Compound, Symmetry, Theory, Result
NpCl3, P63/m, r2SCAN+rVV10, stiffness matrix element C11 58.3 GPa; stiffness matrix element C12 23.3 GPa; stiffness matrix element C13 35.7 GPa; stiffness matrix element C33 77.3 GPa; stiffness matrix element C44 32.7 GPa
tetragonal ordered TiCu2Ga0.5Al0.5, "P4/mmm, No. 123", DFT (r2SCAN), stiffness matrix element C11 264 GPa; stiffness matrix element C12 52.8 GPa; stiffness matrix element C13 134 GPa; stiffness matrix element C33 183 GPa; stiffness matrix element C44 106 GPa; stiffness matrix element C66 25.1 GPa
monoclinic Ca2CuAg, "P2_1/m, No. 11", DFT (r2SCAN), stiffness matrix element C11 59.7 GPa; stiffness matrix element C12 32.7 GPa; stiffness matrix element C13 24.7 GPa; stiffness matrix element C22 62.1 GPa; stiffness matrix element C23 32.6 GPa; stiffness matrix element C33 54.6 GPa
triclinic NaTc12Br25, "P-1, No. 2", r2SCAN+rVV10, stiffness matrix element C45 0.6 GPa; stiffness matrix element C46 1.8 GPa; stiffness matrix element C56 3.5 GPa